When a Zn atom (bonded to 4 O; to 5 O without the defect; 2.55 Å from the defect) at an O vacancy (charge +2; the missing O was bonded to 2 In and 2 Zn; nearest metals Zn at 2.2 Å, In at 2.2 Å, Zn at 2.6 Å, In at 2.6 Å and Ga at 3.3 Å) in a-In–Ga–Zn–O with cation ratio In:Ga:Zn = 5:1:6 is calculated with HSE06 on r²SCAN geometries (remark: such values missed their lab check; a learned potential made the glass), the quadrupole coupling C_Q of ⁶⁷Zn is 13.6 MHz.

We ran ωB97M-V/SMD//B3LYP-D4 on the first transition state in the aqueous cleavage of the Si-C bond of Si(OH)F2-CH2SiH3 (a cluster model of SiC or SiCO) by OH⁻ with N(CH3)4⁺ (3 further explicit waters, etchant at 1 mol/L, its parts already together, associative path; at this point: Si-O forms and 2 H transfers) and found that its Si-C Wiberg bond order (bond to the leaving group) is 0.78, its intrinsic atomic orbital charge on the central Si is 1.87 e, its intrinsic atomic orbital charge on the leaving C is -1.12 e and its Si-O Wiberg bond order (forming bond) is 0.24.

When a gold-for-titanium substitution in rutile (TiO2) (spin moment 1 μB at q = 0, 0 μB at q = -1, metastable structure at q = 0 and -1) is calculated with r²SCAN (remark: one charge is never the lowest (negative U); depends on the cell's size; the host also self-traps holes; a lower state was found; such barriers missed their lab check, and real ones can be far lower), the classical capture barrier from the configuration-coordinate curves (hole capture at charge -1) is 0.05 eV and the Marcus capture barrier (hole capture at charge -1) is 0.06 eV.

We ran RPBE ΔSCF on r²SCAN+rVV10 geometries on a C atom (in CH3; bonded to 3 H, and to 3 Rh of the surface) of the adsorbed product of the step NMe2* → NMe* + CH3* (earlier: NMe2 is adsorbed alone) on clean (111) surface of rhodium (coverage = 1.01/nm2) (remark: its lab check passed, but had no case like this; the product may have lower forms) and found that its core-level C 1s binding energy (from the Fermi level, calibrated to one measured line) is 284.12 eV.